Task: estimate the r²SCAN result for bcc Mo(110) under a thin melt-quenched Ru layer (layer of 28 atoms per nm², mean of 2 samples, 112 Å² surface cell) (remark: a learned potential made the layer; the samples are probably one ordered structure).
Answer: mean Mo-Ru bond length between added atoms and the substrate 2.87 Å